compound	space group	system	theory	remark	result
B2 CoAl	Pm-3m	Cd substituting for Co, 1 in 16	PBEsol	-	electronic density of states near the Fermi level (within about 0.4 eV) 0.554 states/eV per atom; spin polarization around the Fermi energy 4.24 %; net magnetic moment of the simulation cell (spin only) 1.042 Bohr magnetons; maximum site-projected spin moment 0.114 Bohr magnetons
rock-salt TaC	No. 225	-	r2SCAN-L	-	electronic density of states near the Fermi level (within about 0.4 eV) 0.313 states/eV per atom
hexagonal AlGaTi₄N₂	No. 187	-	TM	-	electronic density of states near the Fermi level (within about 0.4 eV) 0.432 states/eV per atom
orthorhombic CuBa₂GeSi₂	No. 69	V(Cu)⁰ defect, 24-atom host supercell	HISS	-	electronic density of states near the Fermi level (within about 0.4 eV) 0.249 states/eV per atom
Ta3Mo3C4	P4mm	neutral Ta vacancy (site 2 of 3), 40-atom cell	SOGGA	-	electronic density of states near the Fermi level (within about 0.4 eV) 0.481 states/eV per atom
monoclinic AlGaIn₄N₃As₃	No. 8	-	PBEsol	-	electronic density of states near the Fermi level (within about 0.4 eV) 0.193 states/eV per atom; ΔE_mix vs. P31m Ga₅AlN₃As₃ and P31m In₅AlN₃As₃ -37.27 meV atom⁻¹
tetragonal Ga₂Ir₂Fe₂TiHf	No. 115	Hf(Fe)⁰ defect, 32-atom host supercell	r2SCAN	doubtful	electronic density of states near the Fermi level (within about 0.4 eV) 0.331 states/eV per atom; spin polarization around the Fermi energy 49.57 %; net magnetic moment of the simulation cell (spin only) 2.23 Bohr magnetons; maximum site-projected spin moment 1.292 Bohr magnetons
Ta2WMoC4	P3m1	Hf substituting for Ta (site 1 of 2), 1 in 8	HSE06	-	electronic density of states near the Fermi level (within about 0.4 eV) 0.371 states/eV per atom